Calculated properties

## RhAl3(11-20) [P6_3/mmc, No. 194], 8.5 Å film
GGA-PBEsol results
surface energy: 1.38 J/m²

## GaAl4P4As(100) [Imm2, No. 44], 3.9 Å film
HSE06 results
surface energy: 0.73 J/m²

## FeCu8 [I4/mmm], (001) surface, 5.3 Å film
EAM (force field) results
remark: not the ground state
surface energy: 1.55 J/m²

## IrNi(100) [I4_1/amd, No. 141], 7.3 Å film
vdW-DF-C09 results
remark: doubtful: it includes the strain energy of another functional's geometry
surface energy: 3.55 J/m²

## Nb2Co3Ag(010) [Ama2, No. 40], 8.3 Å film
PET-OMat-S (machine-learned potential) results
surface energy: 1.88 J/m²

## Ba2Sn3O8 [C2/m], (110) surface, 17.1 Å film
r²SCAN results
surface energy: 0.86 J/m²

## CaAgBi(10-10) [P6_3mc, No. 186], 4.2 Å film
r²SCAN results
surface energy: 0.73 J/m²

## YFe2Ge2(100) [I4/mmm, No. 139], 3.9 Å film
HISS results
remark: doubtful: it includes the strain energy of another functional's geometry
surface energy: 0.89 J/m²